DFT results

[r²SCAN+rVV10] chalcopyrite CdSnP2 [I-42d]: density = 4.82 g/cm³, energy above competing phases = -31 meV/atom, cohesive energy = 3.14 eV/atom [experiment: density 4.853 g/cm³ (chalcopyrite, X-ray)]
[r²SCAN+rVV10] hexagonal Zn(0001)/hexagonal Hf5Al3N(0001): work of separation = 2.71 J/m², shortest distance across = 2.00 Å, contact potential = 1.13 eV
[r²SCAN+rVV10 with HSE06 band edges] R-3m PtCoO2(01-12) on Pm-3m BaZrO3(110) (remark: this method failed a lab check: a barrier's change between two metals on one substrate): electron barrier = 2.07 eV, hole barrier = 2.61 eV
[r²SCAN+rVV10 with HSE06 band edges] rhombohedral Al2O3(0001) with a rhombohedral Bi2Te2S(0001) overlayer: valence offset (film less substrate) = 1.74 eV, conduction offset (film less substrate) = -6.22 eV